Crystal  Symmetry  Case  Functional  Result
orthorhombic ScIn2N3  Cmc2_1  +1% axial strain in the [001] direction  DFT-r2SCAN  calculated band gap 1.87 eV
ScInN2  R-3m  +0.8% biaxial strain in the (0001) plane  DFT-PBEsol  static dielectric constant 46.2
orthorhombic MnAl2Te4  Fmm2  -  DFT-r2SCAN  magnetic moment 0.00 μB/atom
trigonal Nb4CN3  P3m1  P3m1 configuration, 25% heteroatomic pairs  PET-OMat-S (machine-learned potential)  transverse speed of sound in a polycrystal 3.872 km/s; elastic Debye temperature 574.4 K
monoclinic ordered W0.5Mo0.5Te2  Cm  -  rev-vdW-DF2  calculated smallest direct gap 0.991 eV
In3Ga2P5  R3m  -  DFT-PBEsol  volume 23.2 Å³/atom
monoclinic TaNbO5  Pm  -2% axial strain in the [001] direction  DFT (LDA)  volume 13.2 Å³/atom
MnSi2O5  C2/c  -  PBE+U  largest spin moment on one atom 4.640 μB
NaLi2F3  Immm  -  SevenNet-l3i5 (machine-learned potential)  bulk modulus 54 GPa
monoclinic Ga5N2Sb2As  C2  -  PET-MAD-S 1.6 (machine-learned potential)  formation energy -0.15 eV/atom
hexagonal MnSe  P6_3/mmc  -0.5% axial strain in the [0001] direction  PET-OMat-S (machine-learned potential)  lowest optical phonon at the zone centre (negative if imaginary) 130.3 cm⁻¹
trigonal Cu2MgSiSe4  P-3m1  -  optB88-vdW  calculated band gap 0.00 eV